First-principles data

La₃CuO₆ (P2/m), T = 600 K | r2SCAN | frequency below which heat is carried (50%): 57 cm-1 | frequency below which heat is carried (90%): 312 cm-1
SrMg₂BiSb (P3m1), T = 300 K | r2SCAN+rVV10 | frequency below which heat is carried (50%): 47 cm-1 | frequency below which heat is carried (90%): 88 cm-1
BiCuZrS₄ (Imma), T = 300 K | r2SCAN | frequency below which heat is carried (50%): 29 cm-1 | frequency below which heat is carried (90%): 86 cm-1
CaSnRuO6 (P-31c), at 600 K | r2SCAN | frequency below which heat is carried (50%): 57 cm-1 | frequency below which heat is carried (90%): 164 cm-1
HfTi3O8 (P-1), at 300 K | r2SCAN | frequency below which heat is carried (50%): 79 cm-1 | frequency below which heat is carried (90%): 342 cm-1
Y₄Zr₃O₁₂ (P1̄), T = 600 K | r2SCAN | frequency below which heat is carried (50%): 66 cm-1 | frequency below which heat is carried (90%): 197 cm-1
ZnNiAl4O8 (R3m), at 300 K | r2SCAN+U | frequency below which heat is carried (50%): 116 cm-1 | frequency below which heat is carried (90%): 419 cm-1
ordered MoSe₁.₅S₀.₅ (P6̄m2), T = 600 K | r2SCAN+rVV10 | frequency below which heat is carried (50%): 80 cm-1 | frequency below which heat is carried (90%): 139 cm-1
Mg₂MnSe₃ (Imm2), T = 300 K | r2SCAN+rVV10 | frequency below which heat is carried (50%): 40 cm-1 | frequency below which heat is carried (90%): 92 cm-1
GaRhS₃ (Pnma), T = 600 K | r2SCAN | frequency below which heat is carried (50%): 61 cm-1 | frequency below which heat is carried (90%): 130 cm-1
CrPTeS₃ (C2/m), T = 600 K | r2SCAN+rVV10 | frequency below which heat is carried (50%): 37 cm-1 | frequency below which heat is carried (90%): 85 cm-1
α-ZnP₂, T = 600 K | r2SCAN | frequency below which heat is carried (50%): 43 cm-1 | frequency below which heat is carried (90%): 85 cm-1